[HSE06 with spin–orbit coupling] Ba3Mo2O9 [R-3c], holes (remark: The holes are so heavy that they may hop rather than move in bands, which the calculation assumes): (PF/τ)_max (300 K) = 6.0 ×10¹⁰ W/(m K² s), (PF/τ)_max (600 K) = 6.4 ×10¹⁰ W/(m K² s), (PF/τ)_max (900 K) = 6.1 ×10¹⁰ W/(m K² s)
[r2SCAN and r2SCAN+rVV10] CdZnTe2 [P-4m2]: highest longitudinal-optic (LO) polar mode frequency = 191 cm^-1
[r2SCAN with spin–orbit coupling] YMgTl [P-62m], electrons (remark: The undoped crystal's own electrons and holes change the coefficient by 10 μV/K or more up to 10²⁰ per cm³ at 300 K, up to 10²¹ at 600 K and up to 10²¹ at 900 K, and the second set's often at heavier doping and lower temperature too. Those values hang on the overlap, and on giving electrons and holes the same relaxation time. r2SCAN can close a real gap. HSE06 gives these bands no gap): S (300 K, doping 1e+18 cm⁻³) = -27 μV/K, S (300 K, doping 1e+19 cm⁻³) = -28 μV/K, S (300 K, doping 1e+20 cm⁻³) = -31 μV/K, S (300 K, doping 1e+21 cm⁻³) = -37 μV/K
[r²SCAN] HgZnS2 [Pmc21], at 300 K: 100 × F_cubic/F_harmonic at classical thermal displacements = 24, four-phonon percentage of the total scattering rate of heat-carrying phonons = 27, coherence contribution to lattice thermal conductivity in percent = 6